Simulation summary

| Formula | Space group | Case | Theory | Remark | ΔE_sub [eV] |
|---|---|---|---|---|---|
| V9Te8 | P1, triclinic | point defect Nb_V (site 1 of 9), site fraction 1/18 | SevenNet-0 (machine-learned potential) | - | -0.46 |
| Mg2Ag5Cu | Pbam, orthorhombic | point defect Zn_Mg, site fraction 1/8 | DFT (r2SCAN) | - | 0.41 |
| Nb3Se4 | P63/m, hexagonal | point defect Co_Nb, site fraction 1/12 | DFT (r2SCAN) | doubtful: it includes the strain energy of another functional's geometry | 1.79 |
| Sr2Cu | I4/mcm, tetragonal | point defect Ni_Cu, site fraction 1/8 | r²SCAN+rVV10 | - | 0.32 |
| D022 NbAl3 | - | point defect Hg_Al (site 2 of 2), site fraction 1/27 | AM05 | doubtful: it includes the strain energy of another functional's geometry | 1.05 |
| CaCuSn | Pnma, orthorhombic | point defect In_Sn, site fraction 1/8 | DFT-LDA | doubtful: it includes the strain energy of another functional's geometry | 0.52 |
| La5GaTe8 | I-4 | Sr substituting for La (site 2 of 2), 1 in 10 | DFT (PBEsol) | - | 0.99 |
| Ga2PSb | P1 | Cd substituting for Ga (site 4 of 6), 1 in 12 | optB88-vdW | doubtful: it includes the strain energy of another functional's geometry | 0.89 |
| D019 WIr3 | P63/mmc, hexagonal | point defect Zn_Ir, site fraction 1/18 | PET-OMat-S (machine-learned potential) | - | 0.98 |
| HfZr2Se3Te3 | - | point defect Br_Te (site 3 of 3) in a sheet, site fraction 1/9 | r²SCAN+SOC | doubtful: it includes the strain energy of another functional's geometry | -0.89 |
| CaMn2I6 | P-31m, trigonal | point defect Te_I, site fraction 1/18 | DFT (r2SCAN) | doubtful: it includes the strain energy of another functional's geometry | 1.84 |
| trigonal silver fulminate (AgNCO) | R-3, rhombohedral | point defect Sb_C, site fraction 1/6 | r²SCAN+D3(BJ) | doubtful: it includes the strain energy of another functional's geometry | 0.74 |
| TiNi2Sn | Fm-3m | Si substituting for Sn, 1 in 8 | MACE-MPA-0 (machine-learned potential) | - | -0.87 |
| In3Ga3SSe5 | - | point defect Ge_Ga (next to 1 In, 2 S and 1 Se) in a sheet, site fraction 1/9 | DFT (r2SCAN) | doubtful | 1.74 |
| Hf2TiV2S10 | P-3m1, trigonal | point defect Fe_V, site fraction 1/6 | r²SCAN+rVV10 | - | 2.10 |
| Au4Sn3 | I-43d, cubic | point defect Bi_Sn, site fraction 1/12 | rev-vdW-DF2 | doubtful: it includes the strain energy of another functional's geometry | 0.17 |
| Ca4PdAg | P4/mcc, tetragonal | point defect Ni_Pd, site fraction 1/4 | r²SCAN+rVV10 | - | 1.61 |
| WMoAl2N4 | P3m1, trigonal | point defect P_N (next to 4 Al), site fraction 1/16 | N12 | doubtful: it includes the strain energy of another functional's geometry | 4.63 |
| LaPdCuZn | R3m, rhombohedral | point defect In_Zn, site fraction 1/8 | r²SCAN+SOC | doubtful: it includes the strain energy of another functional's geometry | -0.04 |
| andalusite (Al2SiO5) | - | point defect Ni_Al (6-fold site), site fraction 1/8 | DFT (r2SCAN) | - | 5.85 |
| Co2HfSi2 | I4/mmm | Na substituting for Hf, 1 in 5 | PET-OMAD-S (machine-learned potential) | - | 2.89 |
| Cd5ZnSe3Te3 | P3m1, trigonal | point defect Bi_Te (site 2 of 3), site fraction 1/9 | MACE-MPA-0 (machine-learned potential) | - | 1.47 |
| Nb2GaC MAX phase | P63/mmc, hexagonal | point defect Au_Nb, site fraction 1/16 | DFT (r2SCAN) | - | 3.29 |
| CrPd9Ag2 | P4/mmm, tetragonal | point defect Mo_Cr, site fraction 1/4 | DFT (r2SCAN) | not the ground state; doubtful: it includes the strain energy of another functional's geometry | -0.20 |